Calculated properties

the reaction CH2CO* → CH2C* + O* on Mo(321) | harmonic transition-state theory on optB88-vdW//rev-vdW-DF2 (remark: the same calculation in rev-vdW-DF2 missed its lab check on barriers) | base-10 logarithm of the forward reaction rate constant in s⁻¹ at 200 °C 10.2 | base-10 logarithm of the forward reaction rate constant in s⁻¹ at 300 °C 10.7 | base-10 logarithm of the forward reaction rate constant in s⁻¹ at 400 °C 11.1 | log10 of the reverse rate coefficient in s⁻¹ per surface site at 300 °C, for unit coverages of the reacting species -3.8 | common logarithm of the reaction probability per molecule striking the surface from the gas at 300 °C 0.0
the reaction CH3C(CH)CC(CH)CH3* + O* → CH3C(C)CC(CH)CH3* + OH* on Ru(10-11) | harmonic transition-state theory on optB88-vdW//rev-vdW-DF2 (remark: the same calculation in rev-vdW-DF2 missed its lab check on barriers; close to its periodic image, so may depend on the cell's size) | log10 of the forward rate coefficient in s⁻¹ per surface site at 200 °C, for unit coverages of the reactants 0.7 | log10 of the forward rate coefficient in s⁻¹ per surface site at 300 °C, for unit coverages of the reactants 3.0 | log10 of the forward rate coefficient in s⁻¹ per surface site at 400 °C, for unit coverages of the reactants 4.6 | log10 of the reverse rate coefficient in s⁻¹ per surface site at 300 °C, for unit coverages of the reacting species 5.1
reaction Ir(acac)(CO)2* → Ir(acac)(CO)* + CO* on Ir(111) precovered with 5.0 O per nm², 1.61 nm² cell, acac: acetylacetonate | harmonic transition-state theory on r²SCAN+rVV10//rev-vdW-DF2 (remark: the same calculation in rev-vdW-DF2 missed its lab check on clean surfaces' barriers; may be too fast, as any rise to the separated fragments isn't counted) | base-10 logarithm of the forward reaction rate constant in s⁻¹ at 200 °C 6.8 | base-10 logarithm of the forward reaction rate constant in s⁻¹ at 300 °C 7.8 | base-10 logarithm of the forward reaction rate constant in s⁻¹ at 400 °C 8.6 | log10 of the reactive sticking probability at 300 °C, assuming no blocking by the layer 0.0
the reaction CH3C(O)2CHC(CH3)O* → CH3C(CH)O* + CH3C(O)O* on Rh(111) | harmonic transition-state theory on rev-vdW-DF2 (remark: this method missed its lab check on barriers) | base-10 logarithm of the forward reaction rate constant in s⁻¹ at 200 °C 11.2 | base-10 logarithm of the forward reaction rate constant in s⁻¹ at 300 °C 11.6 | base-10 logarithm of the forward reaction rate constant in s⁻¹ at 400 °C 11.8 | log10 of the reverse rate coefficient in s⁻¹ per surface site at 300 °C, for unit coverages of the reacting species -2.7